Simulation summary

## pseudobrookite-type Al2TiO5, uniaxial [001] strain of -1%
GGA-PBEsol results
directional harmonic mean hole mass ⟨1/mh*⟩⁻¹: 1.010 mₑ
strain energy: 0.857 meV/atom
σ_uniaxial (tensile > 0): -2.493 GPa

## Rb2Na3Br5 (C2/m)
EV93 results
calculated minimum vertical band gap: 4.793 eV

## Fe6CoPt2Mn (P4mm)
SevenNet-0 (machine-learned potential) results
C44: 115.0 GPa
Voigt-Reuss-Hill Poisson ratio ν_VRH: 0.312
longitudinal sound speed in the polycrystalline material: 4.560 km s⁻¹
transverse sound velocity vt of the polycrystalline aggregate: 2.383 km s⁻¹
Debye temperature from elastic constants: 343.2 K

## ordered Cd0.25Hg0.75S (R3m), uniaxial [1-100] strain of +2.4%
PET-OMAD-S+D3(BJ) (machine-learned potential) results
volume per atom: 24.5 Å^3/atom

## ordered LuSe0.8S0.2 (I4/mmm)
r2SCAN meta-GGA results
a-axis length: 3.894 Å
length of lattice vector c: 28.50 Å
density: 9.393 g/cc
mean nearest-neighbor separation: 2.720 Å

## Lu2ScO2 (I4/mmm)
GGA-PBEsol results
incompressibility: 57 GPa

## V5S4 (I4/m), ε_biax = +2.4% in the (100) plane, all other strains zero
GGA-PBEsol results
DOS within ~0.2 eV of EF: 0.680 states/eV per atom
strain energy: 15.11 meV/atom
⟨σ∥⟩ (tension positive): 7.177 GPa

## URh2Si2 (I4/mmm), ε_biax = +3.6% in the (110) plane, all other strains zero
PBEsol+SOC results
net magnetic moment μ: 0.00 μB/atom

## LaNiBi2 (P4/nmm), with the lattice vectors of LaNiSb2
HSE06 hybrid DFT results
DOS within ~0.2 eV of EF: 0.500 states/eV per atom

## PbH3BrClF (Pnma), pressurized to 2 GPa
r2SCAN+D3(BJ) results
electron band mass: 1.19 mₑ

## LiNbO3-type MgTiO3, ε_biax = +2% in the (0001) plane, all other strains zero
HLE16 results
remark: doubtful
electron band mass: 2.47 mₑ

## Na3TeF (Pm-3m), +0.5% (001) biaxial strain
revTPSS results
strain energy: -0.182 meV/atom
⟨σ∥⟩ (tension positive): 0.341 GPa